DFT results

According to LDA, TiCo2Hg (#225) (with the lattice vectors of TiCo2Sn) (remark: doubtful) has an electronic density of states near the Fermi level (within about 0.2 eV) of 0.364 states/eV per atom.
At the PW91 level, BaTaO3 (#221) (+3% biaxial strain in (111), no Poisson relaxation) shows an electronic density of states near the Fermi level (within about 0.2 eV) of 0.268 states/eV per atom.
At the WC level, FePdSi4 (#166) shows an electronic density of states near the Fermi level (within about 0.2 eV) of 0.337 states/eV per atom.
According to PBE, PdPtGeSi (#6) (biaxial ε_∥ = +0.5%, (001) plane) has an electronic density of states near the Fermi level (within about 0.2 eV) of 0.261 states/eV per atom, a strain energy of 0.465 meV/atom and an average in-plane normal stress (+ tensile, − compressive) of 0.960 GPa.
According to PBE, WO2 (#136) (with the lattice vectors of ZrO2) has an electronic density of states near the Fermi level (within about 0.2 eV) of 0.930 states/eV per atom.
At the PBEsol level, CoCu3 (Cmmm) shows an electronic density of states near the Fermi level (within about 0.2 eV) of 0.691 states/eV per atom, an average electron speed at the Fermi level of 3.395 10⁵ m/s, a spin polarisation in the vicinity of the Fermi level of -49.10 % and a largest single-site spin moment (m_max) of 1.342 μ_B.
At the PBE level, HfTi2NbSi4 (#47) (biaxial ε_∥ = -2.4%, (001) plane) shows an electronic density of states near the Fermi level (within about 0.2 eV) of 0.561 states/eV per atom, a strain energy of 8.991 meV/atom and an average in-plane normal stress (+ tensile, − compressive) of -3.795 GPa.
According to r2SCAN, CoNiSi4 (R-3m) (+2% biaxial strain in the (0001) plane) has an electronic density of states near the Fermi level (within about 0.2 eV) of 0.174 states/eV per atom, a strain energy of 11.77 meV/atom and an average in-plane normal stress (+ tensile, − compressive) of 7.282 GPa.
At the rev-vdW-DF2 level, GaB3N2Sb2 (#25) shows an electronic density of states near the Fermi level (within about 0.2 eV) of 0.184 states/eV per atom.
At the r2SCAN level, a two-dimensional structure of WReS4 (uniaxial strain ε_xx = +2%, x ∥ shortest lattice vector) shows an electronic density of states near the Fermi level (within about 0.2 eV) of 0.443 states/eV per atom, a strain energy of 0.559 meV/atom and an in-plane uniaxial stress (+ tensile, − compressive) of 0.994 N/m.
At the r2SCAN level, HfTa2Nb2Si5 (#160) shows an electronic density of states near the Fermi level (within about 0.2 eV) of 0.448 states/eV per atom.
At the PBEsol level, Ba2SnPbO6 (#123) (at 8 gigapascals) shows an electronic density of states near the Fermi level (within about 0.2 eV) of 0.017 states/eV per atom.